Computed values

Formula & Space group & Case & Functional & Remark & Principal ²⁷Al hyperfine coupling of smallest magnitude [MHz] & Intermediate-magnitude principal value of the ²⁷Al hyperfine tensor [MHz] & Largest-magnitude principal component of A(²⁷Al) [MHz] \\
\hline
w-AlN & - & complex of substitutional Zn on the Al site and a vacancy on the Al sublattice (ZnAl–VAl), charge 0, spin 1, about Cs symmetry, nucleus: Al with 4 N at 1.85 to 1.90 Å, 4.66 Å from the atom with the most spin, mean of 2 alike & DFT-HSE06 & the ground state is unsure; may be spin-contaminated; the isotropic part lacks core polarization & 13.1 & 14.8 & 16.0 \\
alpha-Al$_2$O$_3$ & R$\bar{3}$c & complex of substitutional Ca on the Al site and H in an interstitial position (Ca$_\text{Al}$–H$_\text{i}$), charge +2, spin 1, about C1 symmetry, nucleus: Al with 6 O at 1.80 to 2.19 Å, 2.19 Å from the atom with the most spin & DFT-HSE06 & the isotropic part lacks core polarization & -11.1 & -11.7 & -12.0 \\
antiferrodistortive SrTiO$_3$ & - & complex of substitutional Al on the Ti site and substitutional F on the O site (AlTi–FO), charge +1, spin 1/2, on the O site with 4 Sr and 2 Ti at a mean 2.49 Å, about C1 symmetry, nucleus: Al with 5 O at 1.87 to 1.88 Å and 1 F at 2.00 Å, part of the defect, 1.87 Å from the atom with the most spin & DFT-HSE06 & some of the distortion may be the host's own; the isotropic part lacks core polarization & -26.9 & -27.1 & -28.7 \\
MgO & Fm-3m & Al on Mg's site next to N on O's site, charge +1, spin 1/2, about C2v symmetry, nucleus: Al with 5 O at 1.95 to 1.99 Å and 1 N at 1.98 Å, part of the defect, 1.98 Å from the atom with the most spin & DFT-HSE06 & the isotropic part lacks core polarization & -24.7 & -26.5 & -26.7 \\
HfO2 & Pca21 & Al on Hf's site next to N on O's site, charge +1, spin 1/2, on the O site with 3 Hf at a mean 2.10 Å, about C1 symmetry, nucleus: Al with 4 O at 1.81 to 2.02 Å and 1 N at 1.93 Å, part of the defect, 1.93 Å from the atom with the most spin & DFT-HSE06 & the electron may be partly the host's own; the isotropic part lacks core polarization & -32.4 & -34.0 & -35.1 \\